Calculated properties

SrCu in P63/mmc, #194 by HSE => formation energy -0.1 eV per atom
CdPb2ZnO4 in Imm2, #44, at 7.5 GPa by GGA-PBEsol => volume 15 Å³ per atom
PrAlH6 in R-3m by PBEsol+D3 => calculated band gap 0.0 eV
Ca3Sc2O6 in I4/mmm, #139 by rigid-ion Morse (force field) => volume 14 Å³ per atom
LaAg2Pb2 in I4/mmm, #139 by GGA-PBEsol => volume 26 Å³ per atom
Cd5S4Se in R3m, #160 by r²SCAN => hole mass (harmonic mean over directions) 0.398 m_e
Pd3CoPtNi5 in Pm, on the lattice of Fe3CoPtNi5 by BEEF-vdW => density of states within about 0.2 eV of the Fermi level 1.261 states/eV per atom, spin polarisation near the Fermi level -65.11 %, largest spin moment on one atom 1.794 μB
SiGe in P-6m2, #187, under biaxial strain of +1.5% in the (10-10) plane by LDA => calculated smallest direct gap 0.463 eV
ZrPo in P63/mmc, +0.5% uniaxial strain along [1-100] by MS1 (remark: doubtful) => mean Fermi velocity 3.799 10⁵ m/s
C24H22N2O4 in P-1, #2 by HSE06+D3(BJ) => electron effective mass 2.48 electron masses
Ba2SbVN4 in P4mm, #99 by GGA-PBEsol => volume 17 Å³ per atom
Pt5NiPdSi2 in I-4m2, +1% biaxial strain in the (001) plane, other dimensions held by r²SCAN => density of states within about 0.2 eV of the Fermi level 0.654 states/eV per atom, energy relative to the unstrained cell 4.289 meV/atom, mean in-plane stress, positive in tension 4.133 GPa
PbBiTe3 in P-31m, #162 by r2SCAN+D3(BJ) => density 7.244 g/cm³, mean distance to the nearest neighbour 2.938 Å, lattice constant a 7.612 Å, lattice constant c 7.300 Å, mean distance from the Pb site to its 4 nearest neighbours 2.877 Å
K2CeAg2S4 in C2/m, #12 by r²SCAN (remark: doubtful) => hole mass (harmonic mean over directions) 1.147 m_e
Mn3Pt in Pm-3n, #223 by r²SCAN (remark: not the ground state) => bulk modulus 124 GPa; vs lab value: Mn3Pt (Pm-3m): bulk modulus 111 GPa
C5RuSe5 in C2/c, #15, at 8 GPa by rVV10 => hole mass (harmonic mean over directions) 0.668 m_e